α-gallium(III) nitride, cadmium substitutional on gallium complexed with a sulfur substitutional on nitrogen, charge +1, spin 1/2, about C1 symmetry, nucleus: Ga with 4 N at 1.93 to 1.95 Å, 1.95 Å from the atom with the most spin, the higher in isotropic coupling's size of 2 such; r2SCAN on HSE06 geometries (remark: the isotropic part lacks core polarization; in a test radical the isotropic part was over 25% off the all-electron value); isotropic ⁶⁹Ga hyperfine coupling a: -62.5 MHz; axial ⁶⁹Ga hyperfine coupling b (A∥ = a + 2b): 1.84 MHz
zinc-blende gallium(III) arsenide, boron substitutional on gallium complexed with a vacant arsenic site, charge 0, spin 1/2, about Cs symmetry, nucleus: Ga with 4 As at 2.44 to 2.49 Å, 3.9 Å from the atom with the most spin, mean of 2 alike; PBEsol on HSE06 geometries (remark: this charge is never the stable one; the isotropic part lacks core polarization); isotropic ⁶⁹Ga hyperfine coupling a: 68.7 MHz; axial ⁶⁹Ga hyperfine coupling b (A∥ = a + 2b): 1.24 MHz
zinc-blende GaP (space group F-43m), Mg on Ga's site next to O on P's site, charge -1, spin 1/2, about Cs symmetry, nucleus: Ga with 4 P at 2.36 to 2.37 Å, 3.9 Å from the atom with the most spin; DD-PBE0 on HSE06 geometries (remark: the isotropic part lacks core polarization); isotropic ⁶⁹Ga hyperfine coupling a: 95.3 MHz; axial ⁶⁹Ga hyperfine coupling b (A∥ = a + 2b): 4.33 MHz
β-Ga2O3 (space group C2/m), interstitial C, charge +1, spin 1/2, about C1 symmetry, nucleus: Ga with 6 O at 1.93 to 2.08 Å, 3.2 Å from the atom with the most spin; HSE06 (remark: this charge is never the stable one; the isotropic part lacks core polarization); isotropic ⁶⁹Ga hyperfine coupling a: 137 MHz; axial ⁶⁹Ga hyperfine coupling b (A∥ = a + 2b): 4.74 MHz
alpha-aluminium oxide (space group R-3c), gallium substitutional on aluminum complexed with a vacant aluminum site, charge -1, spin 1, about C1 symmetry, nucleus: Ga with 6 O at 1.81 to 2.19 Å, part of the defect, 6.56 Å from the atom with the most spin; r2SCAN on HSE06 geometries (remark: the isotropic part lacks core polarization; in a test radical the isotropic part was over 25% off the all-electron value); isotropic ⁶⁹Ga hyperfine coupling a: -3.14 MHz; axial ⁶⁹Ga hyperfine coupling b (A∥ = a + 2b): 0.27 MHz